Co4GaGe3 (space group R3) by DFT-r2SCAN → calculated VBM-to-CBM gap of the insulating spin channel 0.65 eV
SnIrS3 (space group P21/m) by r2SCAN+rVV10 → interband ε2 at 3 eV 10, interband ε2 at 5 eV 9.5
Cs2KRuF6 (space group No. 225) by DFT-r2SCAN → average Bader charge of Cs 0.92 e, average Bader charge of K 0.89 e, average Bader charge of Ru 1.78 e, average Bader charge of F -0.75 e
Ba2Ag5Al4Ge (space group No. 38) by DFT-r2SCAN → dNN(Ag–Al) 2.62 Å, dNN(Al–Ge) 2.76 Å, dNN(Ba–Ag) 3.42 Å
C9H12O8Zn (space group No. 2) by r2SCAN+rVV10 → cell volume per atom 9 Å³/atom
CoNiGa2 (space group No. 123) by DFT-r2SCAN → bare intraband plasma frequency ħω_p 6.40 eV, minimum Drude plasma frequency over polarization directions 6.30 eV, ħω of the lowest plasmon 18.09 eV, αs (opaque sample) 44 %, daylight transmittance of a 10 nm film 33 %, hyperbolic spectral bandwidth Δ(ħω) 0.00 eV
CaMo2O4 (space group No. 227) by r2SCAN+U → separation of the two highest valence bands in the VBM spin channel 0.00 eV
SrYZn4 (space group No. 191) by DFT-r2SCAN → reflectance dip wavelength 400 nm, minimum reflectance of the dip 38 %
SrAcGa3 (space group No. 63) by DFT-r2SCAN → ΔEf -0.7 eV atom⁻¹
Tl2TeS3 (space group Pnma) by r2SCAN+rVV10 → modulus of rigidity 9.4 GPa, tensile modulus 24.8 GPa, ν 0.33, calculated density 6.44 g/cc, incompressibility K 22.0 GPa, elastic anisotropy (universal index) 3.3
K2NaRuF6 (space group No. 14) by r2SCAN shifted to the HSE06 gap → calculated energy difference ΔE (absorption onset minus band gap) 1.40 eV, direct-transition absorption onset at α = 10 × 10⁴ cm⁻¹ 7.40 eV, α_dir(589 nm) 0.00 per μm, theoretical maximum power conversion efficiency of a 0.5 μm thick solar cell from direct absorption 0.3 %
La3Ag2Au4 (space group C2/m) by DFT-r2SCAN → lightness in the CIE L*a*b* color space 79, a* (CIELAB colour) 2, yellowness (b*) 8, CIE 1976 a,b chroma 9
C16H28N2O5 (space group No. 1) by r2SCAN+rVV10 → C45 2.0 GPa, C46 0.1 GPa, C56 -2.3 GPa
YCrO3 (space group No. 15) by r2SCAN+U → cell volume per atom 11 Å³/atom
KPb2P5O15 (space group Pc) by DFT-r2SCAN → electric field gradient Vzz at K 1.40 ×10²¹ V/m², asymmetry parameter η of the K EFG tensor 0.22, unsigned quadrupole coupling constant (QCC) of K 2.04 MHz, highest NQR transition frequency for K 1.03 MHz
Ca2ScHfBi4 (space group No. 10) by r2SCAN+rVV10 → lightness in the CIE L*a*b* color space 66, a* (CIELAB colour) 6, yellowness (b*) 4, CIE 1976 a,b chroma 7
Ca2MgRh5Si2 (space group P4/mbm) by DFT-r2SCAN → average Bader volume of Ca 12.1 Å³, average Bader volume of Mg 6.0 Å³, average Bader volume of Rh 22.5 Å³, average Bader volume of Si 10.2 Å³
Ca2Ni3ZnGe4 (space group No. 115) by DFT-r2SCAN → electric field gradient Vzz at Ca 1.18 ×10²¹ V/m², asymmetry parameter η of the Ca EFG tensor 0.45, unsigned quadrupole coupling constant (QCC) of Ca 1.16 MHz, highest NQR transition frequency for Ca 0.244 MHz, electric field gradient Vzz at Zn -0.22 ×10²¹ V/m², asymmetry parameter η of the Zn EFG tensor 0.00
Tb7IrBr12 (space group No. 148) by r2SCAN+rVV10 (remark: 4f levels left out) → energy above hull (E_hull) 4 meV/atom, calculated density 6.02 g/cc, heat of formation with spin-orbit effects included -1.876 eV atom⁻¹
AgCrZrS4 (space group No. 10) by DFT-r2SCAN → energy above hull (E_hull) 28 meV/atom, atomization energy per atom 4.57 eV atom⁻¹, calculated density 4.37 g/cc
InAs (space group No. 136) by r2SCAN+rVV10 → calculated density 5.31 g/cc; vs measured: InAs (phase not stated): density = 5.67 g/cm³ (single crystal, 4 K)
SrZn2In2 (space group No. 139) by DFT-r2SCAN → shortest Zn–Zn distance 2.46 Å, dNN(Zn–In) 2.81 Å, dNN(Sr–Zn) 3.41 Å
SrAuIn (space group No. 189) by DFT-r2SCAN → average Bader volume of Sr 19.5 Å³, average Bader volume of Au 32.3 Å³, average Bader volume of In 27.3 Å³
CaNi5Si3 (space group No. 63) by DFT-r2SCAN → ΔEf -0.6 eV atom⁻¹